DFT results

Compound, Symmetry, Case, Method, Remark, Result
Fe12CsSi16O48, C2, -, r2SCAN+U+rVV10, -, elastic shear modulus 31 GPa; elastic modulus 78 GPa
Au3Ag12Te6SBr, R3, -, r2SCAN+rVV10, -, K_0 48 GPa
Mg2Si2AsP3(11-1), C2, -, r²SCAN, -, specific surface energy 0.86 J m⁻²
titanium(IV) carbonate, R-3, -, r2SCAN+rVV10, -, mass density 2.80 g/cc; formation energy ΔE_cp relative to the most competing phases 53 meV per atom; crystal binding energy relative to isolated atoms 6.16 eV/atom
NiB8, P-1, -, r²SCAN, -, magnetic moment per atom 0.00 Bohr magnetons per atom
Ti3CeBa2H3O6, P6_3/mmc, -, r²SCAN, -, atomic volume 12.8 Å^3/atom
NbLaSe4, P-1, -, r2SCAN+rVV10, -, atomic volume 24.5 Å^3/atom
Pd2Co3V, P-62m, -, r²SCAN, -, K_0 183 GPa
Al5V2C5, P6_3/mmc, -, r²SCAN, -, ΔH_f -0.17 eV/atom
V2SiO4(013), Imma, -, r2SCAN+U, may be polar, specific surface energy 1.54 J m⁻²
Ni2Pd2Au, P-3m1, -, r²SCAN, -, K_0 170 GPa
Al2MoO6, Pbcn, -, r²SCAN, -, mass density 4.80 g/cc; formation energy ΔE_cp relative to the most competing phases 64 meV per atom; crystal binding energy relative to isolated atoms 6.03 eV/atom
MnCo2SiO6, P2/c, -, r2SCAN+U, -, atomic volume 10.6 Å^3/atom
UZnCaO5, Pnma, -, r²SCAN, -, atomic volume 15.7 Å^3/atom
Ag2SnTe3, P-3m1, -, r2SCAN+rVV10, -, mass density 7.57 g/cc; formation energy ΔE_cp relative to the most competing phases 40 meV per atom; crystal binding energy relative to isolated atoms 3.01 eV/atom; N(E_F) 0.61 per eV per atom
AlCdSbTe, R3m, "light: sun, lifetime: 1, gap: HSE06, bands: semilocal", AMSET (on r2SCAN's bands), -, electron mobility μ_n in the solar cell 1166.5 cm²/(V s); hole mobility (μ_h) of the cell's absorber 158.9 cm²/(V s)
CuTaLaSi, P4/nmm, -, r²SCAN, -, ΔH_f -0.45 eV/atom
Mo3As5, Pm, -, r2SCAN+rVV10, -, magnetic moment per atom 0.00 Bohr magnetons per atom
Ni6TeO6F6, R-3, -, r²SCAN, -, magnetic moment per atom 0.00 Bohr magnetons per atom
Zn3BN3, P6_3/m, -, r²SCAN, -, calculated band-gap energy 1.26 eV
SnIn2HgAs4, I-42m, -, r2SCAN+rVV10, -, K_0 59 GPa
Ni2FeGe2As, Pnma, -, r²SCAN, -, ΔH_f -0.17 eV/atom
Ni3Pd13Te2, C2/m, -, r²SCAN, -, formation energy ΔE_cp relative to the most competing phases 34 meV per atom; N(E_F) 0.63 per eV per atom
Zr4C3N, R-3m, -, r²SCAN, -, ΔH_f -1.28 eV/atom